Calculated properties

Q: What does r2SCAN give for tetragonal MgGeN<sub>2</sub> (magnesium germanium nitride) in I-42d?
A: The compression modulus is 164 GPa.

Task: estimate the r²SCAN+D4 result for rhombohedral AgSbTe<sub>3</sub> in R3m.
Answer: magnetization M 0.00 μB per atom

Q: What does AMSET without the carriers' screening of phonons (r²SCAN's bands fitted to HSE06's, with spin-orbit coupling) give for BaNb2Te4 in Pbcm (temperature: 600, bands: hse06, carriers: holes, doping: 19)?
A: The hole mobility at 600 K (AMSET) is 39 cm2/V·s, the AMSET hole mobility along the second-best axis at 600 K is 55 cm2/V·s, the relative contribution of polar optical phonons to hole scattering in the pure crystal at 600 K is 94 %, the intrinsic hole–polar-phonon scattering rate at 600 K is 74.4 per ps, the AMSET carrier mobility at a p-type doping level of 10¹⁹ cm⁻³ and T = 600 K is 34 cm2/V·s and the hole conductivity σ<sub>p</sub> from AMSET (10¹⁹ holes/cm³, 600 K) is 54 S/cm.

Task: estimate the r2SCAN result for IrBeB3 in Pmn21.
Answer: magnetization M 0.00 μB per atom

Q: What does r²SCAN+rVV10 give for orthorhombic CdBaSiS<sub>4</sub> in Ama2?
A: The static relative permittivity is 8.7.

Task: estimate the strained cells' stresses (r²SCAN+U) result for rhombohedral Pt<sub>3</sub>Cu<sub>4</sub>O<sub>8</sub> in R-3m (temperature: 600, bands: hse06, carriers: holes, doping: 19).
Answer: longitudinal elastic stiffness given to AMSET 188 GPa

Task: estimate the r2SCAN result for orthorhombic Tc<sub>2</sub>SrGe<sub>2</sub> in Imma.
Answer: compression modulus 92 GPa

Task: estimate the r2SCAN result for Hf3Ti2TaN6 in Cm.
Answer: Allen-Dynes logarithmic average frequency ω<sub>ln</sub> calculated with the r2SCAN functional 22.5 meV, clean-limit London penetration depth 49 nm, clean-limit coherence length (r2SCAN) 35 nm, relative spread of the superconducting gap Δ<sub>k</sub> across the Fermi surface in r2SCAN 38 % and λ⟨ω²⟩ (r2SCAN) 1031 meV²

Q: What does PBEsol give for rhombohedral ordered Rb<sub>0.75</sub>K<sub>0.25</sub>BaTiNbO<sub>6</sub> in R3m?
A: The shear modulus of elasticity is 39 GPa and the Young's modulus E is 106 GPa.

Q: What does r2SCAN give for tetragonal CoTa<sub>4</sub>Si in P4/nbm (remark: the magnetic order is undecided)?
A: The maximum local magnetic moment is 0.45 μB, the saturation magnetization is 0.00 T, the abs((N_↑ − N_↓)/(N_↑ + N_↓)) at E<sub>F</sub> is 0.00 % and the E(lowest non-FM order) − E(FM) is -1 meV per magnetic atom.

Task: estimate the r2SCAN result for tetragonal Ti<sub>3</sub>N<sub>5</sub> in P4/mmm.
Answer: calculated energy band gap 0.00 eV

Q: What does G0W0@r²SCAN give for Ca4Al5O10(AsO4) in Cm (gap: G0W0)?
A: The calculated minimum direct G0W0 band gap without excitonic effects is 6.90 eV.